Simulation summary

According to GGA-PBEsol, Cs$_4$SnPbCl$_{12}$ (space group P4/mmm) has a m$_e$* of 0.66 m0.